Simulation summary

## C2Cr2N3Zr3 (space group No. 160)
r2SCAN results
total magnetic moment per atom: 0.51 μB per atom